Calculated properties

Calculations on a surface Ta atom (bonded to 5 N, and to O of the adsorbate; 0.7 Å below the adsorbate-free surface's top heavy atom; one of 2 alike) beside intact adsorbed W(CO)6 on distorted form of the adsorbate-free c-TaN(100) surface (adsorbate coverage of 0.65 per nm²) with r2SCAN on r2SCAN+rVV10 geometries (remark: the thin slab distorts; the surface is metastable, as it has a lower form; a lower magnetic state wasn't used) yield an initial-state Bader charge of Ta (no core hole) of 1.98 e and a Bader atomic charge q(Ta) in the core-hole final state, hole charge counted of 1.49 e.

With r2SCAN ΔSCF on r2SCAN+rVV10 geometries, we obtain for a C atom (in C2H5Al; bonded to 2 H, C and Al) of the adsorbed product of the step O-H* + O-AlEt2* → (O)2AlEt* + C2H6 (earlier: AlEt3 monomer binds at O-H and loses Et as C2H6) on OH-terminated amorphous InGaZnO4 (6.9 OH nm⁻²) (adsorbate coverage of 0.86 per nm²) (remark: its lab check passed, but had no case like this; one small patch, and a learned potential made the glass; the surface is metastable, as it has a lower form; the product may have lower forms) a C 1s BE (vs. E_vac of the adsorbate-free surface, one-point calibration to experiment) of 287.73 eV.

With HSE06 on r2SCAN geometries, we obtain for Ge_In at the In core of the Lomer edge dislocation in cubic InP (indium phosphide) in No. 216 (Burgers vector 1/2⟨110⟩, line along ⟨110⟩, glide plane (001), core structure: 5/7 ring, one defect per 16.7 Å of line) (remark: not checked against measurements; the crystal between the cell's cores is strongly sheared) a stable q (core site, EF − EV = Eg/2) of 1 e and a lowest-formation-energy charge state in the bulk crystal, EF at midgap of 1 e.

Calculations on V_O near the HfSiO4/Si(001) interface (lower Si(001)/HfSiO4 interface (no. 2), 0.7 Å into the amorphous HfSiO4, site bonded to 2 Hf + 1 Si) with hybrid DFT (HSE06) (remark: one site in one model; not converged with the cell's size; a lower structure may be missing; this method missed its lab check) yield a +2/0 CTL with respect to the VBM of Si of 0.01 eV, a trap depth below the Si conduction band, +2/0 transition of 1.11 eV, an Et − Ev (+2/0), a-HfSiO4 of 3.33 eV and a separation between the amorphous HfSiO4 conduction-band edge and the +2/0 trap level, EC − Et of 2.57 eV.

Calculations on Rh(chd) adsorbed on Rh(100) (chd: 1,3-cyclohexadiene) with rev-vdW-DF2 (remark: this method missed its lab check) yield an E_form (ref. Rh(s), CH4(g), H2(g)) of 4.80 eV.

With HSE06 ΔSCF on r2SCAN geometries, we obtain for a Zn atom (neighbours O at 1.90, 1.98 and 1.98 Å; H at 1.67 Å; nearest metal Zn at 2.82 Å; 1.67 Å from the defect) at an O vacancy holding one H (charge +1; as H on metal; the missing O was bonded to 1 In and 3 Zn; nearest metals Zn at 1.8 Å, In at 2.1 Å, Zn at 2.5 Å, Zn at 2.6 Å and Zn at 2.9 Å) in In-Zn-O in the amorphous phase (In:Zn at. ratio 1:3) (remark: not checked against measurements; a learned potential made the glass; without the cell's charged background, about 0.2 eV higher per unit of positive charge) a Zn 2p XPS binding energy shift vs. the mean over Zn atoms in the defect-free film of 0.17 eV.

With hybrid DFT (HSE06), we obtain for a chromium-for-lanthanum substitution (Cr_La) in hexagonal lanthanum oxide (charge 0, spin 3/2, about Cs symmetry, nucleus: Cr with 4 O at 1.86 to 1.94 Å, part of the defect and with the most spin) (remark: not checked against measurements) a nuclear quadrupole coupling e²qQ/h of ⁵³Cr of -23.0 MHz and a quadrupolar asymmetry parameter ηQ of 0.48.

Calculations on the vacancy–nitrogen complex (V_O–N_O) in zircon-type hafnium silicate (lowest-energy structure taken separately for each charge) with hybrid DFT (HSE06) (remark: the supercell may bias an open shell's anisotropy; not checked against measurements) yield a dE_f/dε_∥ ((001) biaxial strain, tension positive, charge state +2, EF = E_VBM) of -110 meV/%, a strain derivative of the defect formation energy for uniaxial stress along [100] (tensile strain positive), charge state +2, EF at the VBM, minimum over defect orientations of -171 meV/% and a maximum strain derivative of the defect formation energy over orientations, uniaxial tension along [100], charge state +2, Fermi level at the VBM of 66 meV/%.

With optB86b-vdW on r2SCAN geometries, we obtain for interstitial chromium (Cr_i) in cubic TiN (titanium nitride) in No. 225 (remark: not checked against measurements) a solution energy of Cr relative to bulk Cr of 7.39 eV.

With B3LYP-D4/C-PCM with no outer waters, we obtain for the aqueous [TaO(C6H5O7)(OH)2]²⁻ ion (distorted octahedral, singlet, ligand bound by 1 alcohol O and 2 carboxyl O, protonated at carboxyl O; ligand, in any protonation state: citrate) an O–H bond length of the H with the most positive partial charge of 0.969 Å, a zero-point energy of 384.2 kJ mol⁻¹ and a CN_Ta of 6.

With DFT (r2SCAN), we obtain for Ta dopant at an Si lattice site, 1/2⟨110⟩{001} Lomer edge dislocation, in cubic Si (silicon) in No. 227 (Burgers vector 1/2⟨110⟩, line along ⟨110⟩, glide plane (001), core structure: 5/7 ring, one defect per 15.4 Å of line) (remark: the crystal between the cell's cores is strongly sheared) a nearest-neighbor distance of Ta in bulk, q = 0 of 2.50 Å, a Lowdin charge of Ta, bulk defect in charge state 0 of 0.65 e, a m_Hirshfeld(Ta) in the bulk, q = 0 of 0.65 μB and a relaxation volume in the bulk, charge state 0 of 9.9 Å³.

With one-shot HSE06 on r2SCAN+rVV10 orbitals and geometries, we obtain for a free-standing (001) slab of polar orthorhombic (Pca21) Hf0.5Zr0.5O2 with 6 cation layers (c is the polar axis, cation planes alternate between Hf and Zr, added ion pairs (H⁺ on the negative surface, OH⁻ on the positive), 2 per 1×2 cell of 53 Å²) (remark: not checked against measurements; rough, as the bare film leaves this phase) a total-energy change per pair of compensating surface charges, relative to the bare film, with H2O consumed (negative if favored) of -0.624 eV.

With r2SCAN+rVV10, we obtain for (Al_Zr, V_O) defect pair at the 180° domain wall parallel to (010) in the polar orthorhombic Pca2₁ phase of ZrO2 (wall: locally Pbca with tetragonal pattern reversed and polar layers in register, charge: +1, defect positions: (0, 0, 0) and (-0.25, -0.25, -0.25) in nonpolar parent cell, site: O (CN 3), wall area per complex: 54 Å², wall motion: O crosses cation plane) (remark: not checked against measurements) a total barrier to moving the same area of domain wall with no defect present of 0.656 eV.

Calculations on a gold-for-carbon substitution (Au_C) in trigonal Ta2C (tantalum hemicarbide) in No. 164 with DFT (r2SCAN) yield a Bader charge on Au of -1.70 e, a magnetic moment on the Au atom of 0 μB, a relaxation volume of 19.3 Å³ and a minimum Au-Ta distance of 2.38 Å.

Calculations on the sublimation 1/2 In2(hmds)4Cl2(s) → InC12ClH36N2Si4(g) (crystal of discrete molecules packed in P-1, 2 f.u. in the primitive cell) with r2SCAN+rVV10//rev-vdW-DF2 (remark: the same calculation in rev-vdW-DF2 missed its lab check on differences between like compounds) yield a static sublimation energy without vibrational contributions of 144.0 kJ mol⁻¹ and a sublimation enthalpy at 298 K, estimated as the static lattice energy magnitude minus 2RT of 139.0 kJ mol⁻¹.

Calculations on the aqueous oxidation of the Si-Si bond of SiH(OSiH3)2-SiH3 (a cluster model of silicon's native oxide) by peracetic acid with HF (3 extra waters included explicitly, relative to the preassociated etchant at 1 M, multistep oxidation path) with B3LYP-D4/C-PCM (remark: this method missed its lab check) yield a free energy difference at 25 °C between the two points that fix the ωB97M-V barrier (upper minus lower) of 81.0 kJ mol⁻¹.

With PBE0-D3(BJ) on r2SCAN+rVV10 geometries, we obtain for the reaction Si-O + HBr → Si-Br + H-O of one molecule with one Si-O bond in a-Hf2Si2O5N2 (scission of one 1.61 Å bond chosen for its low-lying transition state, with 3 O and 1 N around the attacked silicon and 2 Si subtending 176° at the leaving oxygen) (remark: a learned potential made the glass; the attacked bond doesn't fully break) a theoretical band gap Eg at Γ for the transition structure of 4.98 eV and a theoretical product-state energy gap of the cell at the Gamma point of 5.01 eV.

Calculations on an O atom (bonded to 1 Ga and 2 Zn; 2.98 Å from the defect) (the higher in coupling of 2 such) at interstitial H (charge -1; as H on metal; nearest metals Zn at 1.7 Å, Zn at 1.8 Å, Zn at 2.8 Å, Zn at 3.3 Å and Zn at 3.4 Å) in Ga-Zn-O in the amorphous phase (Ga:Zn at. ratio 1:5) with HSE06 on r2SCAN geometries (remark: such values missed their lab check; a learned potential made the glass; usually not the lowest form at this charge) yield a ¹⁷O NMR quadrupolar coupling parameter C_Q of 5.31 MHz.

Calculations on the aqueous equilibrium [Cu(NO3)2(H2O)4] + NO3⁻ ⇌ [Cu(NO3)3(H2O)2]⁻ + 2 H2O (ligand, in any protonation state: nitrate) with r2SCAN-D4/SMD//B3LYP-D4 with no outer waters (remark: the same calculation in ωB97M-V/SMD missed its lab check; the method's mean absolute error on like measurements is 10.1 log units) yield a log₁₀ K_bind (25 °C) of 3.2.

Calculations on C on S's site next to Se on S's site in 2H-MoS2 in P63/mmc (2H polytype, at the measured lattice, charge 0, atom: Mo with 1 C at 2.02 Å, 4 S at 2.40 to 2.41 Å and 1 Se at 2.55 Å, 2.0 Å from the defect) with r2SCAN ΔSCF (remark: such values missed their lab check, which had only other elements) yield an EB(Mo 3d) − EB(Mo 3d, perfect crystal) of -0.22 eV, a Mo 3d initial-state CLS vs. defect-free bulk of -0.24 eV and a screening contribution to the Mo 3d binding-energy shift with respect to the pristine crystal of 0.02 eV.

Calculations on a Si dangling bond (backed by two N and one O) with P in place of the Si near the interface of Si2N2O on Si(001) (3.4 Å into the amorphous Si2N2O from interface 2) with HISS (remark: one site in one model; one charge is only metastable; the same calculation in HSE06 missed its lab check) yield a +1/0 CTL with respect to the VBM of Si of -0.34 eV and a 0/-1 CTL with respect to the VBM of Si of 2.79 eV.

Calculations on the Si–N scission of a water-solvated silicon nitride cluster (Si(NH2)(OH)2-NH2) by H3PO4 in combination with the H3O⁺ cation (3 extra explicit H2O, [preassociated etchant] = 1 M, associative mechanism) with r2SCAN-D4/SMD//B3LYP-D4 (remark: this method missed its lab check) yield a free energy of the pre-reaction complex with respect to the isolated reactants at 25 °C of -25.5 kJ mol⁻¹, a free energy of the Si–O bond-forming transition state TS1 relative to the isolated reactants at 25 °C of -20.1 kJ mol⁻¹, a Gibbs energy of the addition intermediate at 25 °C measured from the isolated reactants of -86.6 kJ mol⁻¹, a free-energy change from the separated reactants to the second transition state (Si–N bond scission accompanied by hydrogen transfer) at 25 °C of -53.1 kJ mol⁻¹ and a Gibbs free energy change from the separated reactants to the product complex at 25 °C of -136.2 kJ mol⁻¹.

With r2SCAN+rVV10, we obtain for SiH2I2 on unpassivated, bare Ti(0001) (coverage 0.84 per nm², reacted: split into SiH (on Ti), H (on Ti) and 2 × I (on Ti), 1 Si-H and 2 I-Si bonds opened) (remark: this method missed its lab check; the slab's magnetism is unchecked; the slab's magnetism is probably much exaggerated) a reactive adsorption energy relative to the gas-phase molecule (negative = exothermic) of -6.96 eV.

With harmonic transition-state theory on rev-vdW-DF2, we obtain for the reaction NH3* → NH2* + H* on Ru(10-15) precovered with 1.2 DMPD per nm² (1.69 nm² cell, dmpd: 2,4-dimethylpentadienyl) (remark: this method missed its lab check on clean surfaces' barriers) a log10 of the forward rate constant in s⁻¹ at 200 °C of 4.8, a log10 of the forward rate constant in s⁻¹ at 300 °C of 6.1, a log10 of the forward rate constant in s⁻¹ at 400 °C of 7.0 and a lg(k_rev/s⁻¹) at 300 °C, site-normalised, unit coverages of 1.1.

With r2SCAN on HSE06 geometries, we obtain for the hydrogen–beryllium complex (H_i–Be_Si) in 4H-silicon carbide (4H polytype, charge 0, spin 1/2, on the quasi-cubic site of Si, about C1 symmetry, nucleus: Be with 1 H at 1.65 Å and 3 C at 1.74 to 1.93 Å, part of the defect, 1.93 Å from the atom with the most spin) an isotropic part of the beryllium-9 hyperfine coupling tensor of 4.04 MHz, an axial component b of the beryllium-9 hyperfine tensor (A∥ = A_iso + 2b) of -1.23 MHz, a ⁹Be quadrupole coupling constant of 1.96 MHz and a Voronoi spin population of the atom of 0.036 electrons.

With hybrid DFT (HSE06), we obtain for the gallium–nitrogen complex (Ga_i–N_O) in β-gallium oxide (lowest-energy structure taken separately for each charge) (remark: its two charges lie on unlike sites or axes; not checked against measurements) a (+2/0) thermodynamic transition level above the valence band edge of 4.15 eV, a pressure coefficient of the (+2/0) charge transition level with respect to the valence band edge of 16 meV/GPa and a pressure coefficient of the depth of the (+2/0) charge transition level below the conduction band edge of 30 meV/GPa.

Calculations on wurtzite ZnO with Na on 25% of the cation sites and Al on 25% of the cation sites (stress-free, one quasi-random Zn24Na12Al12O48 cell) with r2SCAN+rVV10 (remark: not checked against measurements) yield an ε⊥(0) relative to c at fixed strain of 8.25 and an ε33^S (static) of 8.62.

Calculations on (111) cleavage of cubic Ni3Si (trinickel silicide) in No. 221 (AuCu₃-type structure, d = 2.00 Å at the cleavage plane, both halves Ni+Si-terminated) with DFT (r2SCAN) (remark: r2SCAN probably overstates the clean faces' magnetism) yield an energy per unit area to pull the two half-crystals rigidly apart by 1.4 Å of 3.312 J m⁻², an energy per unit area to pull the two half-crystals rigidly apart by 1.9 Å of 3.831 J m⁻², an energy per unit area to pull the two half-crystals rigidly apart by 2.6 Å of 4.136 J m⁻², an energy per unit area to pull the two half-crystals rigidly apart by 3.6 Å of 4.264 J m⁻² and an unrelaxed W_sep at large separation of 4.306 J m⁻².

Calculations on an O atom (of a hydroxyl; neighbours Zn at 2.07 Å (which has 4 O), In at 2.18 Å (6 O), In at 2.38 Å (5 O); H at 0.972 Å; 0.97 Å from the defect) at interstitial H (charge -1; as a hydroxyl; nearest metals Zn at 2.5 Å, In at 2.5 Å, Zn at 2.5 Å, Zn at 2.6 Å and In at 2.7 Å) in a-In–Ga–Zn–O with cation ratio In:Ga:Zn = 2:1:3 with r2SCAN ΔSCF (remark: a learned potential made the glass; it may ionize in a larger cell; metals trap two of the electrons, and in HSE06 such forms are almost never as stable as charge +1; without the cell's charged background, about 0.2 eV higher per unit of positive charge) yield an O 1s XPS binding energy shift vs. the mean over O atoms in the defect-free film of 1.41 eV.

Calculations on Si3Ge (P-4m2) with Bi on 1.04% of the Si sites (3.8×10²⁰ cm⁻³) (ordered alloy, periodic array of neutral dopants, site beside 2 Si and 2 Ge, at the undoped r2SCAN lattice, site symmetry mm2) with DFT (r2SCAN) (remark: not checked against measurements; another form is close in energy, and other methods may prefer it; rough, as the carriers share unlike valleys) yield a mean linear eigenstrain of the cell of 0.179 %, a fractional change in the c lattice constant if the supercell were relaxed of 0.251 %, an in-plane lattice strain (⊥ c) on relaxing the cell of 0.144 %, a dopant-induced linear strain normalized to dopant density of 4.76 Å³ and a theoretical shift in band-gap energy when only the dopants' lattice strain is included of 0.007 eV.

Calculations on a short-circuited Rh(001)/PbTiO3(001)/Rh(001) capacitor with a tetragonal P4mm film (16 cation planes thick, TiO2 bottom and PbO top terminations, fcc Rh coherently strained to the film, atomically sharp monodomain model, downward polarization (away from the top interface)) with RPBE on r2SCAN+rVV10 geometries (remark: the same calculation in HSE06 missed its lab check; carriers spilled into the film in r2SCAN+rVV10, so barriers and fields reflect a pinned band edge, not the interface) yield an n-type Schottky barrier with polarisation pointing away from the interface of 0.79 eV, an n-type Schottky barrier with polarisation pointing towards the interface of -0.39 eV, a hole barrier height for polarization directed away from the interface of 0.92 eV and a Schottky barrier for holes ΦBp (P toward the contact) of 2.10 eV.

With r2SCAN+rVV10, we obtain for polar orthorhombic Hf0.5Zr0.5O2 (space group 29) with a cation-site Ce fraction of 12.5% (-2% biaxially strained (001) film, disorder represented by a single Hf14Zr14Ce4O64 SQS, concerted polarization flip, polar and spacer layers exchanging roles) an average volume per cation in the transition-state structure of 33.54 Å³ and a theoretical band-gap energy (at the transition state) of 2.55 eV.